When Rh₃Ni₃Cu₂Al₈ (space group No. 123) is calculated with HSE06, the calculated VBM–CBM gap is 0.0 eV.

We ran r²SCAN on Sr₂CdO₂I₂ (space group No. 12) and found that its V/N is 26 Å^3/atom.

We ran r2SCAN+D3(BJ) on H₂InCl₅ (space group No. 1) (on the lattice of H2GaCl5) and found that its CBM effective mass is 0.77 mₑ.

When rocksalt titanium monocarbide (space group No. 225) (+1% uniaxial strain along [110], other dimensions held) is calculated with MEAM (force field), the energy difference ΔE with respect to the unstrained lattice is 1.449 meV/atom and the tension-positive uniaxial stress is 4.247 GPa.